Computed values

Calculations on C3 Ti4 Zn1 in P6$_3$/mmc with r2SCAN meta-GGA yield a magnetic moment of 0.00 μB/atom.